DFT results

Within DFT (r2SCAN), interstitial F in zinc-blende AlP in F-43m is found to have a fluorine Bader net charge at a total defect charge of +1 of -0.87 e and a fluorine Bader net charge at a total defect charge of -1 of -0.98 e.
Within DFT (r2SCAN), the F interstitial (F_i) in 4H-SiC is found to have a fluorine Bader net charge at a total defect charge of +1 of -0.81 e and a fluorine Bader net charge at a total defect charge of -1 of -0.98 e.
A F dopant on an O site (F_O) in MgAl2O4 spinel in Fd-3m, cubic was studied in DFT (r2SCAN), where its fluorine Bader net charge at a total defect charge of +1 equals -0.95 e and its fluorine Bader net charge at a total defect charge of -1 equals -1.02 e.
The F interstitial (F_i) in ferroelectric orthorhombic ZrO2 was studied in DFT (r2SCAN) (remark: the guest may have taken a host atom's site; this charge state isn't settled), where its fluorine Bader net charge at a total defect charge of +2 equals -0.81 e.
Within LAK, interstitial F in a stack of orthorhombic Hf0.5Zr0.5O2 between TiN(111) electrodes with 5.6 more O per nm² (electrode side of interface 1, 1.6 Å from the interface, 6.3×10¹³ /cm²) (remark: one site in one model; the defect moves or rebonds away from this site) is found to have a fluorine Bader charge of -0.88 e.
The F interstitial (F_i) in rutile GeO2 was studied in DFT (r2SCAN), where its fluorine Bader net charge at a total defect charge of +1 equals -0.76 e and its fluorine Bader net charge at a total defect charge of -1 equals -0.82 e.
Within r2SCAN+rVV10, interstitial F in rhombohedral Sb2Te3 in R-3m is found to have a fluorine Bader net charge at a total defect charge of -1 of -0.80 e.
Interstitial F in ZnInGaO4 in R3m was studied in DFT (r2SCAN), where its fluorine Bader net charge at a total defect charge of -1 equals -0.81 e.
interstitial F in a stack of amorphous SiO2 sandwiched between Mo(110) electrodes, with an excess of 1.8 O per nm² (electrode side of interface 1, 2.8 Å from the interface, 8.9×10¹³ /cm²) was studied in DFT (PBEsol) (remark: one site in one model), where its fluorine Bader charge equals -0.81 e.
The F interstitial (F_i) in rutile SnO2 in P42/mnm, tetragonal was studied in DFT (r2SCAN) (remark: the guest may have taken a host atom's site), where its fluorine Bader net charge at a total defect charge of +1 equals -0.79 e.
Interstitial F in rutile TiO2 in P42/mnm was studied in DFT (r2SCAN) (remark: the guest may have taken a host atom's site), where its fluorine Bader net charge at a total defect charge of +1 equals -0.77 e.
Within DFT (r2SCAN), the F interstitial (F_i) in anosovite-type Ta3N5 is found to have a fluorine Bader net charge at a total defect charge of -1 of -0.77 e.
F interstitial in an amorphous HfO2 stack sandwiched between TiN(001) electrodes, with 5.2 more O atoms per nm² (electrode side of interface 1, 2.3 Å from the interface, 8.6×10¹³ /cm²) was studied in hybrid DFT (HSE06) (remark: one site in one model; the defect moves or rebonds away from this site; only metastable here), where its fluorine Bader charge equals -0.89 e.
The F interstitial (F_i) in Mg1 O1 was studied in DFT (r2SCAN), where its fluorine Bader net charge at a total defect charge of -1 equals -0.94 e.
Within DFT (r2SCAN), interstitial F in WO3 in P21/c (remark: the guest may have taken a host atom's site) is found to have a fluorine Bader net charge at a total defect charge of +3 of -0.72 e.